Computed values

With r2SCAN+rVV10, we obtain for rhombohedral Al₃RhHf₂ in R-3m a density of 9.06 g/cm³, an energy above competing phases of -16 meV/atom, a cohesive energy of 5.81 eV/atom and a states at Fermi level of 0.62 per eV per atom.
Calculations on a (112)-oriented tetragonal Ga₆CuNiLa₂ surface in P4mm with RPBE yield an adsorption energy of H by RPBE of -0.28 eV.
With DFT-r2SCAN, we obtain for a (110)-oriented orthorhombic Mg₄PrCa₂Ge₄ surface in Immm a surface energy of 0.88 J/m².
Calculations on A15 AlMo₃ in Pm-3n with DFT-PBE yield a volume of 15.3 Å³ per atom.
With DFT-r2SCAN, we obtain for cubic Rh₂Ra in P4₃32 a magnetic moment of 0.00 μB per atom.
With DFT-r2SCAN, we obtain for ThPtAu2 in Pmmn a volume of 20.6 Å³ per atom.
With rev-vdW-DF2, we obtain for tetragonal MgAg₂F₄ in I4/mmm a volume of 13.5 Å³ per atom.
Calculations on hexagonal Al₃ScC₃ in P6₃/mmc with DFT-r2SCAN yield a formation energy of -0.49 eV per atom.
With DFT-r2SCAN, we obtain for rhombohedral Hf₅N₆ in R-3m a volume of 13.0 Å³ per atom.
Calculations on orthorhombic YRb₃As₂ in Ibam with r2SCAN+rVV10 yield a density of 3.51 g/cm³, an energy above competing phases of 25 meV/atom and a cohesive energy of 3.02 eV/atom.
With DFT-r2SCAN, we obtain for trigonal Co₃CsO₆ in P-31m a formation energy of -1.38 eV per atom.
Calculations on K2NiF4-type CoSr₂O₄ with DFT-r2SCAN yield a volume of 12.7 Å³ per atom.
With DFT-PBE, we obtain for Cu Σ5(210) with S a work of separation of 1.76 J/m², a segregation energy of -1.15 eV per solute, a segregation energy of the least bound solute of -1.15 eV and a boundary expansion of 0.791 Å.
Calculations on Cu2O, doped with 10^20.7 cm⁻³ Na, grown at 500 °C with anion share 0.6 and 10^−2 bar of hydrogen, annealed at 500 °C with VASP (PBEsol) (remark: hydrogen from H2 or its compound with the anion, whichever gives it the lower chemical potential) yield an acceptor level of 0.145 eV.
Calculations on Si: silicon with 2 C and 1 O added, and 2 Si removed, structure 2c6983 with DFT-r2SCAN yield an energy from the start of -2.50 eV.
With DFT-r2SCAN, we obtain for orthorhombic Pd₂Sb in Cmc2₁ a magnetic moment of 0.00 μB per atom.